one S atom on free-standing monolayer 1H-MoS2 with two S vacancies, one in each face and as close as they can be, at the transition state for passing through by RPBE-D3(0) on r²SCAN+rVV10 geometries (remark: bonds of the sheet break open; changing places with one of the sheet's atoms may be far easier) → net spin magnetic moment μs 2 Bohr magnetons
O vacancy with 2 N in place of 2 O beside it near the interface of amorphous HfO2 on monolayer WSe2, 2.0 Å from interface 1 on the amorphous HfO2 side by HSE06+D3(BJ) (remark: one site in one model; the defect moves or rebonds away from this site) → total spin moment in charge state 0 0.00 Bohr magnetons
atomic Ir incorporated interstitially in silicon-rich a-SiN:H ([H] = 13 at.%), for q = +1, averaged over cells with only the lowest-energy site of each counted by r²SCAN (remark: the glass is a bond-switching model) → total spin moment M_tot 0.0 Bohr magnetons
single H2 molecule on free-standing 1H-MoTe2 monolayer with one V_Te in the upper Te layer, dissociatively chemisorbed by r²SCAN+rVV10 (remark: one such state, which may not be the lowest) → net spin magnetic moment μs 0.00 Bohr magnetons
one B atom on free-standing monolayer h-BN with a 21.8° tilt boundary of pentagons and heptagons, with B-B bonds, arriving from the upper side, at its landing site on the relaxed, face-asymmetric defect by RPBE-D3(0) on r²SCAN+rVV10 geometries (remark: bonds of the sheet break open) → net spin magnetic moment μs 1 Bohr magnetons
near-interfacial O_i defect in an a-HfO2/a-InGaZnO4 stack, 0.8 Å into the amorphous InGaZnO4 from interface 2, bonded to 1 Hf + 1 In + 1 O at charge +1, bonded to 1 Ga + 2 Hf at charge -2 by HSE (remark: one site in one model) → total spin moment in charge state 0 0.00 Bohr magnetons, nearest-neighbor distance of the O atom, to O, charge state 0 1.439 angstrom, IAO partial charge on O (charge state 0) -0.46 e
single Cl atom on a freestanding h-BN monolayer with one N vacancy, at the top of the barrier to passing through, sides of the relaxed defect inequivalent, one called upper by RPBE-D3(0) on r²SCAN+rVV10 geometries → net spin magnetic moment μs 0.00 Bohr magnetons, magnitude of the largest atomic moment opposing the main one, in its PAW sphere 0.33 Bohr magnetons, largest on-site moment in the PAW sphere, magnitude 0.33 Bohr magnetons
nitrogen substituting for oxygen together with added hydrogen near the amorphous Al2O3/amorphous InGaZnO4 interface, 2.7 Å from interface 1 on the amorphous Al2O3 side by HSE (remark: one site in one model; the passivant doesn't stay bonded at the defect; its depth differs with its charge) → total spin moment in charge state +6 0.00 Bohr magnetons
Si dangling bond with two Si back bonds and one O back bond near the Si(001)/SiO2 interface after Cl addition, d_int = 1.3 Å (in Si, from interface #1) by HSE (remark: one site in one model) → total spin moment in charge state 0 0.00 Bohr magnetons, minimum bond length at the Cl atom (Cl–Si bond), charge state 0 2.043 angstrom, IAO partial charge on Cl (charge state 0) -0.27 e
a Se vacancy with added O near the interface of amorphous Al2O3 on monolayer WSe2, 1.6 Å into the monolayer WSe2 from interface 1 by HSE06+D3(BJ) (remark: one site in one model) → total spin moment in charge state -2 0.00 Bohr magnetons, minimum bond length at the O atom (O–Al bond), charge state -2 1.849 angstrom, IAO partial charge on O (charge state -2) -0.83 e
As vacancy close to the interface between Al2O3 and the As-terminated In0.5Ga0.5As(001) surface, 9.7 Å deep in In0.5Ga0.5As, measured from interface 1 (upper As-terminated (001) face of In0.5Ga0.5As against Al2O3), 2 Ga + 2 In neighbours by HSE (remark: one site in one model) → total spin moment in charge state -2 1 Bohr magnetons, minimum Ga-In distance across the vacancy (q = -2) 2.77 angstrom, maximum on-site spin moment from Hirshfeld partitioning, on In, charge state -2 0.17 Bohr magnetons
(V_O + H) complex near the interface of a HfO2/SiO2 stack on a Si(001) substrate (model 2), a-SiO2, 2.6 Å from interface 1 = upper Si(001) surface in contact with SiO2 by HSE (remark: one site in one model) → total spin moment in charge state +1 0.00 Bohr magnetons, minimum bond length at the H atom (H–Si bond), charge state +1 1.477 angstrom, IAO partial charge on H (charge state +1) -0.22 e